Simulation summary

compound; space group; case; method; result; lab value
YVOSe2; No. 12; -; DFT-PBEsol; "electronic density of states near the Fermi level (within about 0.4 eV) 0.584 states/eV per atom; spin polarization ratio near the Fermi energy 92.62 %; largest local spin magnetic moment μ_spin 1.753 Bohr magnetons"; -
Ga2Al2AsP3; No. 156; -; DFT-PBEsol; cell volume per atom 20.9 A^3/atom; -
LaNiAl4Ge2; R-3m; -1% biaxial strain in the (0001) plane; v2-sregTM; electronic density of states near the Fermi level (within about 0.2 eV) 0.219 states/eV per atom; -
HfZrO4; Cmmm; -; hybrid DFT (HSE06); computed direct band gap 5.192 eV; -
Ba2CdIn2O6; C2/m; -; r2SCAN+D3(BJ)-ATM; electron band mass 0.38 mₑ; -
Zn3S2Se; No. 31; -; DFT (LDA); cell volume per atom 19.7 A^3/atom; -
Hf3TaCN3; No. 221; -; DFT-PBEsol; softest optical mode frequency at q = 0 (negative if unstable) 130.4 1/cm; -
InSiS3; No. 162; -; SOGGA; computed direct band gap 2.041 eV; -
InVO4 (indium vanadate); No. 63; -1.5% biaxial strain parallel to (100); DFT (LDA); computed electronic band gap 3.04 eV; -
MnSi2 (manganese disilicide); No. 225; -; hybrid DFT (HSE06); formation enthalpy 0.29 eV per atom; -
TaW3Ru2; No. 65; -; HISS; electronic density of states near the Fermi level (within about 0.2 eV) 0.629 states/eV per atom; -
In4AsPSb2; No. 82; -; DFT-PBEsol; cell volume per atom 30.4 A^3/atom; -
B4PAsSb2; No. 160; under uniaxial strain of +0.5% in the [11-20] direction; DFT (r2SCAN); softest optical mode frequency at q = 0 (negative if unstable) 82.45 1/cm; -
bismuthinite (bismuth sulfide); No. 62; -; vdW-DF2; formation enthalpy -0.48 eV per atom; formation enthalpy = -143.1 kJ/mol (bismuthinite)
CaSn2; No. 164; under uniaxial strain of +3% in the [11-20] direction; DFT (r2SCAN); "lattice parameter a 4.471 Å; unit-cell parameter c 5.194 Å; density 5.020 g/cm³; mean nearest-neighbour (NN) spacing 3.007 Å; shortest Ca nearest-neighbour distance 3.250 Å; longest Ca–neighbour distance in the first coordination sphere 3.267 Å"; -
V6SiAs; No. 200; -; LAK; cell volume per atom 13.4 A^3/atom; -